{"formula": "diffusion of Zn along the Σ11 (113)[1-10] symmetric tilt GB in fcc Rh", "xc": "RPBE", "remark": "the same calculation in r2SCAN missed its lab check", "migration energy of the substitutional zinc–rhodium vacancy complex along [1-10] [eV]": 0.87, "migration energy of the substitutional zinc–rhodium vacancy complex along [33-2] [eV]": 1.63}